We ran DFT (PBEsol) on PuSi3 in Pm-3m (remark: not the ground state) and found that its elastic constant C44 is 92.98 GPa, its largest spin moment on one atom is 4.089 μB, its Poisson's ratio (Hill average) is 0.183, its longitudinal speed of sound in a polycrystal is 5.169 km/s, its transverse speed of sound in a polycrystal is 3.219 km/s and its elastic Debye temperature is 420.5 K.

We ran PET-OMat-S (machine-learned potential) on Ti2Al3Ir3 in R-3m and found that its elastic constant C44 is 80.73 GPa, its Poisson's ratio (Hill average) is 0.252, its longitudinal speed of sound in a polycrystal is 5.396 km/s, its transverse speed of sound in a polycrystal is 3.107 km/s and its elastic Debye temperature is 416.3 K.

When SrPtTl6 in P4/mmm is calculated with MACE-MPA-0 (machine-learned potential) (remark: doubtful: it relaxed to a cell whose proportions differ from the given one's by over 8%), the elastic constant C44 is 3.11 GPa and the Poisson's ratio (Hill average) is 0.411.

We ran PET-MAD-S 1.6 (machine-learned potential) on Sr3Mg2Ag2Sb4 in P-3m1 and found that its elastic constant C44 is 26.55 GPa, its Poisson's ratio (Hill average) is 0.226, its longitudinal speed of sound in a polycrystal is 3.886 km/s, its transverse speed of sound in a polycrystal is 2.313 km/s and its elastic Debye temperature is 246.9 K.

When GaInTe₂ in P3m1, trigonal is calculated with rev-vdW-DF2, the elastic constant C44 is 10.27 GPa and the Poisson's ratio (Hill average) is 0.246.

We ran DFT (PBEsol) on AgCd₂Sc in Fm3̄m, cubic and found that its elastic constant C44 is 63.11 GPa and its Poisson's ratio (Hill average) is 0.353.

We ran DFT (PBEsol) on Co₄CuTa in F4̄3m, cubic and found that its elastic constant C44 is 109.3 GPa, its largest spin moment on one atom is 0.743 μB, its magnetocrystalline anisotropy (positive for an easy axis) is 0.000 meV/atom, its magnetocrystalline anisotropy per volume (positive for an easy axis) is 0.000 MJ/m³, its orbital moment of the most magnetic element is 0.055 μB and its Poisson's ratio (Hill average) is 0.316.

When CdPtSn in F-43m (on the lattice of MgPtSn) is calculated with DFT (PBEsol), the elastic constant C44 is 28.11 GPa, the Poisson's ratio (Hill average) is 0.404, the longitudinal speed of sound in a polycrystal is 3.797 km/s, the transverse speed of sound in a polycrystal is 1.526 km/s and the elastic Debye temperature is 187.6 K.

We ran PET-MAD-S 1.6 (machine-learned potential) on Mg₃S₂Se₄Zn₃ in P3m1, trigonal and found that its elastic constant C44 is 18.69 GPa, its Poisson's ratio (Hill average) is 0.322, its longitudinal speed of sound in a polycrystal is 4.773 km/s, its transverse speed of sound in a polycrystal is 2.445 km/s and its elastic Debye temperature is 285.3 K.

When Ba₂BiN₄V in P4mm, tetragonal is calculated with PET-MAD-S 1.6 (machine-learned potential), the elastic constant C44 is 5.18 GPa and the Poisson's ratio (Hill average) is 0.382.

We ran MACE-MPA-0 (machine-learned potential) on Mg2La2Sb2O in I4/mmm and found that its elastic constant C44 is 20.58 GPa, its Poisson's ratio (Hill average) is 0.287, its longitudinal speed of sound in a polycrystal is 4.138 km/s, its transverse speed of sound in a polycrystal is 2.261 km/s and its elastic Debye temperature is 260.7 K.

When MgCdZnTe3 in P63mc is calculated with MACE-MPA-0 (machine-learned potential), the elastic constant C44 is 11.89 GPa, the Poisson's ratio (Hill average) is 0.331, the longitudinal speed of sound in a polycrystal is 3.442 km/s, the transverse speed of sound in a polycrystal is 1.729 km/s and the elastic Debye temperature is 178.5 K.